Simulation summary

Crystal, Symmetry, Functional, Result
BaMnPbSe3, Cmcm, r2SCAN+rVV10, number of 5p electrons per barium atom in filled states 6.0; occupied Ba 5p band center relative to the valence band maximum -13.03 eV; number of 6s electrons per lead atom in filled states 2.0; occupied Pb 6s band center relative to the valence band maximum -7.02 eV; number of 6p electrons per lead atom in filled states 1.7; number of 3d electrons per manganese atom in filled states 5.4
Eu2Se3Tl, Immm, r2SCAN+rVV10, number of 4p electrons per selenium atom in filled states 4.6; centroid of the occupied Se 4p PDOS (E_F = 0) -2.43 eV
Ga8Sc2Zn, P4/mmm, r²SCAN, number of 4p electrons per gallium atom in filled states 2.1; centroid of the occupied Ga 4p PDOS (E_F = 0) -3.95 eV
Ba3SrCa2, P4/mmm, r²SCAN, number of 5p electrons per barium atom in filled states 6.0; centroid of the occupied Ba 5p PDOS (E_F = 0) -14.50 eV
strontium selenite (SrSeO3), Pnma, r²SCAN, number of 4p electrons per selenium atom in filled states 2.1; occupied Se 4p band center relative to the valence band maximum -4.69 eV; number of 2p electrons per oxygen atom in filled states 5.0; occupied O 2p band center relative to the valence band maximum -2.32 eV
As2CaCoMn, Cm, r²SCAN, number of 3d electrons per manganese atom in filled states 5.6; centroid of the occupied Mn 3d PDOS (E_F = 0) -3.21 eV; number of 3d electrons per cobalt atom in filled states 7.7; centroid of the occupied Co 3d PDOS (E_F = 0) -2.71 eV; number of 4s electrons per arsenic atom in filled states 1.7; centroid of the occupied As 4s PDOS (E_F = 0) -11.44 eV
Rb4CaPu3O8, R-3m, r2SCAN+U, number of 2p electrons per oxygen atom in filled states 4.9; centroid of the occupied O 2p PDOS (E_F = 0) -3.90 eV
AcH6Pd4, P1, r²SCAN, number of 1s electrons per hydrogen atom in filled states 1.1; centroid of the occupied H 1s PDOS (E_F = 0) -6.27 eV
Al2FeZn, P4/mmm, r²SCAN, number of 3d electrons per iron atom in filled states 7.1; centroid of the occupied Fe 3d PDOS (E_F = 0) -1.99 eV; number of 3d electrons per zinc atom in filled states 9.9; centroid of the occupied Zn 3d PDOS (E_F = 0) -8.23 eV; number of 3p electrons per aluminum atom in filled states 2.6; centroid of the occupied Al 3p PDOS (E_F = 0) -4.50 eV
Au2B2S3Se, C2, r²SCAN, number of 5d electrons per gold atom in filled states 9.7; occupied Au 5d band center relative to the valence band maximum -3.40 eV; number of 2p electrons per boron atom in filled states 2.3; number of 4p electrons per selenium atom in filled states 4.3; occupied Se 4p band center relative to the valence band maximum -3.98 eV; number of 3p electrons per sulfur atom in filled states 4.4
Pu2Cl3F2, C2/m, r2SCAN+U, number of 2p electrons per fluorine atom in filled states 5.5; occupied F 2p band center relative to the valence band maximum -7.39 eV
YPd2Al2, P4/nmm, r²SCAN, number of 4d electrons per yttrium atom in filled states 1.9; centroid of the occupied Y 4d PDOS (E_F = 0) -2.25 eV; number of 4d electrons per palladium atom in filled states 9.3; centroid of the occupied Pd 4d PDOS (E_F = 0) -3.82 eV; number of 3p electrons per aluminum atom in filled states 2.2; centroid of the occupied Al 3p PDOS (E_F = 0) -2.88 eV
Br4Na2Zn, Pnma, r2SCAN+rVV10, number of 3d electrons per zinc atom in filled states 10; occupied Zn 3d band center relative to the valence band maximum -5.16 eV; number of 4p electrons per bromine atom in filled states 5.7; occupied Br 4p band center relative to the valence band maximum -1.07 eV
BrHfISe2, P-1, r2SCAN+rVV10, number of 5d electrons per hafnium atom in filled states 2.7; number of 4p electrons per selenium atom in filled states 4.2; occupied Se 4p band center relative to the valence band maximum -2.88 eV; number of 5p electrons per iodine atom in filled states 5.2; occupied I 5p band center relative to the valence band maximum -2.14 eV; number of 4p electrons per bromine atom in filled states 5.3
Pd6PtSc, P4/mmm, r²SCAN, number of 3d electrons per scandium atom in filled states 1.6; centroid of the occupied Sc 3d PDOS (E_F = 0) -2.66 eV; number of 4d electrons per palladium atom in filled states 9.3; centroid of the occupied Pd 4d PDOS (E_F = 0) -2.64 eV; number of 5d electrons per platinum atom in filled states 9.0; centroid of the occupied Pt 5d PDOS (E_F = 0) -2.62 eV
Cu2InTh, P63/mmc, r²SCAN, number of 6d electrons per thorium atom in filled states 3.2; centroid of the occupied Th 6d PDOS (E_F = 0) -2.40 eV; number of 5f electrons per thorium atom in filled states 0.5; centroid of the occupied Th 5f PDOS (E_F = 0) -1.90 eV; number of 3d electrons per copper atom in filled states 9.7; centroid of the occupied Cu 3d PDOS (E_F = 0) -3.25 eV
MgScSn, P4/nmm, r²SCAN, number of 3d electrons per scandium atom in filled states 1.9; centroid of the occupied Sc 3d PDOS (E_F = 0) -1.41 eV; number of 5s electrons per tin atom in filled states 1.5; centroid of the occupied Sn 5s PDOS (E_F = 0) -7.82 eV; number of 5p electrons per tin atom in filled states 3.8; centroid of the occupied Sn 5p PDOS (E_F = 0) -2.56 eV
Co3Nb2V, P63/mmc, r²SCAN, number of 4d electrons per niobium atom in filled states 4.3; centroid of the occupied Nb 4d PDOS (E_F = 0) -2.30 eV; number of 3d electrons per vanadium atom in filled states 4.0; centroid of the occupied V 3d PDOS (E_F = 0) -2.09 eV; number of 3d electrons per cobalt atom in filled states 7.8; centroid of the occupied Co 3d PDOS (E_F = 0) -2.41 eV
CaTiNi2, P4/mmm, r²SCAN, number of 3d electrons per titanium atom in filled states 3.0; centroid of the occupied Ti 3d PDOS (E_F = 0) -2.22 eV; number of 3d electrons per nickel atom in filled states 8.9; centroid of the occupied Ni 3d PDOS (E_F = 0) -1.97 eV
V2WMoC3, Cm, r²SCAN, number of 3d electrons per vanadium atom in filled states 3.8; centroid of the occupied V 3d PDOS (E_F = 0) -3.49 eV; number of 5d electrons per tungsten atom in filled states 4.8; centroid of the occupied W 5d PDOS (E_F = 0) -4.18 eV; number of 4d electrons per molybdenum atom in filled states 5.1; centroid of the occupied Mo 4d PDOS (E_F = 0) -3.86 eV
1212-type Ba2Cu2O7PrTl, -, r2SCAN+U, number of 5d electrons per praseodymium atom in filled states 1.3; occupied Pr 5d band center relative to the valence band maximum -3.06 eV; number of 3d electrons per copper atom in filled states 9.2; occupied Cu 3d band center relative to the valence band maximum -3.84 eV; number of 2p electrons per oxygen atom in filled states 5.1; occupied O 2p band center relative to the valence band maximum -2.01 eV
IrSnTi, Cm, r²SCAN, number of 5p electrons per tin atom in filled states 3.0; occupied Sn 5p band center relative to the valence band maximum -3.41 eV
O16P5V2, P2/c, r2SCAN+U, number of 3d electrons per vanadium atom in filled states 2.9; centroid of the occupied V 3d PDOS (E_F = 0) -3.43 eV; number of 3p electrons per phosphorus atom in filled states 1.0; centroid of the occupied P 3p PDOS (E_F = 0) -7.14 eV; number of 2p electrons per oxygen atom in filled states 4.8; centroid of the occupied O 2p PDOS (E_F = 0) -4.85 eV
Cd5Mn3Cl16, Cm, r2SCAN+U+rVV10, number of 4d electrons per cadmium atom in filled states 10; occupied Cd 4d band center relative to the valence band maximum -7.19 eV; number of 3d electrons per manganese atom in filled states 5.2; occupied Mn 3d band center relative to the valence band maximum -2.70 eV; number of 3p electrons per chlorine atom in filled states 5.6; occupied Cl 3p band center relative to the valence band maximum -2.24 eV